Simulation summary

| Crystal | Case | Theory | Remark | Spin density integrated over the atom's Voronoi cell [electrons] |
|---|---|---|---|---|
| baddeleyite-type hafnium oxide | complex formed by a W-on-Hf substitution and a Si-on-Hf substitution, charge -1, spin 1/2, about C1 symmetry, nucleus: Hf with 7 O at 2.05 to 2.26 Å, 3.37 Å from the atom with the most spin | DD-PBE0 on HSE06 geometries | may be spin-contaminated | 0.005 |